First-principles data

| compound | space group | case | functional | electron affinity [eV] | experimental value |
|---|---|---|---|---|---|
| TiSn4S5Se5 | Cm | sheet, 1 layer | HSE03 | 5.55 | - |
| InGeS3 | P-31m | free-standing 2D crystal, 4-layer slab | MS0 | 4.53 | - |
| InGa4AlSb6(010) surface | Cm | 13.1-Å-thick slab | r²SCAN | 3.90 | - |
| ferrous niobate(010) surface | C2/m | 7.5-Å-thick slab | HSEsol | 2.83 | - |
| WTi2SiC4(11-20) surface | P3m1 | 6.5-Å-thick slab | PBEsol | 3.83 | - |
| silicon(IV) sulfide(100) surface | Pna2_1 | 11.7-Å-thick slab | optB88-vdW | 5.14 | - |
| Cd2SSe(001) surface | Pmmn | 7.8-Å-thick slab | HSE06 | 4.69 | - |
| iron difluoride | - | film, in (001) orientation,, around 10 angstroms thick, outermost fluorine swapped out for bromine | PBEsol | 5.37 | - |
| MgSiPAs(010) surface | Cc | 16.5-Å-thick slab | r²SCAN | 4.25 | - |
| Li3YAs2 | - | film, in (10-10) orientation,, ~11 Å thick, indexed on the ordered crystal's axes | r²SCAN | 3.51 | - |
| Tl4InI5(010) surface | Immm | 13.7-Å-thick slab | r²SCAN+rVV10 | 2.67 | - |
| CdCl2 | R-3m | sheet, 5 layers | LDA | 4.26 | - |
| Cd2GeSe4(101) surface | I-42m | 15.7-Å-thick slab | r²SCAN | 4.25 | - |
| Ga2SiSe | I-42d | (110) surface, 8.0 Å film | HSE06 | 3.90 | - |
| SnO | Pca21 | sheet, 2 layers | EV93 | 2.39 | SnO (P4/nmm): electron affinity = 3.8 eV (printed film about 4 nm thick, UPS) |
| SrLaGaO4 | I4mm | (100) surface, 3.8 Å film | PBEsol | 1.79 | - |